First-principles data

Calculations on a neutral Pt-site vacancy in tetragonal CaPdPtGe2 (I-4m2, tetragonal) (25-atom host supercell) with optB88-vdW yield a density of states within about 0.4 eV of the Fermi level of 0.511 states/eV per atom.

With HSE06 hybrid DFT, we obtain for monoclinic CaNi3Sb2 (C2/m, monoclinic) a computed band gap of 0.00 eV.

With HSE06 hybrid DFT, we obtain for orthorhombic Ba3SiCl2(100) surface (Immm, orthorhombic) (film 4.7 angstroms in thickness) (remark: doubtful: it includes the strain energy of another functional's geometry) a surface energy of 0.44 J/m².

With SCAN+rVV10, we obtain for tetragonal SrMg2PtSi (I4mm, tetragonal) a computed band gap of 0.00 eV.

Calculations on a (100)-oriented film of CeCoGeH (~10 Å thick, outermost Ce replaced by Y) with DFT (PBEsol) yield a work function of 3.71 eV.

With HSE06 hybrid DFT, we obtain for rhombohedral AgInSe2 (R-3m, rhombohedral) a density of states within about 0.4 eV of the Fermi level of 0.148 states/eV per atom.

Calculations on Au substituting for Ti in hexagonal TiS (P-6m2, hexagonal) (on 1 of 18 sublattice sites) with SG4 yield a density of states within about 0.4 eV of the Fermi level of 0.429 states/eV per atom.

Calculations on the (100) surface of Pd2Ni (C2/m) (9.8 Å film) with DFT-LDA yield a work function of 5.22 eV.

Calculations on orthorhombic NbW (Cmmm, orthorhombic) with r2SCAN meta-GGA yield a lattice constant a of 3.218 Å, a lattice constant b of 4.559 Å, a lattice constant c of 4.571 Å, a density of 13.70 g/cm³, a mean distance to the nearest neighbour of 2.790 Å and a shortest distance between two atoms of 2.790 Å.

Calculations on rhombohedral LaLuCu2O6 (R32, rhombohedral) with LDA+U yield a volume of 10.5 Å³ per atom.

Calculations on hexagonal Sc2Co3Ga(10-10) surface (P6_3/mmc, hexagonal) (film 8.6 angstroms in thickness) with r2SCAN meta-GGA yield a mean distance to the nearest neighbour of 2.501 Å, a distance between the film's outermost nuclei of 7.192 Å and a shortest distance between two atoms of 2.236 Å.

With DFT (PBEsol), we obtain for orthorhombic Ba5ZnIn2(010) surface (Pbam, orthorhombic) (film 7.1 angstroms in thickness) a surface energy of 0.37 J/m².

With HSE12, we obtain for a sheet of Sn2S2SeTe (Pm) (1 layer) (remark: doubtful: this k-mesh is coarse for a metal) an ionization energy of 6.17 eV.

With SG4, we obtain for tetragonal Hf4TiC5 (I4/m, tetragonal) a density of states within about 0.2 eV of the Fermi level of 0.140 states/eV per atom.

Calculations on orthorhombic Pd13Cu3 (Amm2, orthorhombic) with r2SCAN meta-GGA yield a lattice constant a of 7.679 Å, a lattice constant b of 7.728 Å and a lattice constant c of 7.739 Å.

With DFT (PBEsol), we obtain for a neutral O vacancy (site 3 of 8) in NbTi3O8 (Cm) (36-atom cell) a density of states within about 0.4 eV of the Fermi level of 0.478 states/eV per atom.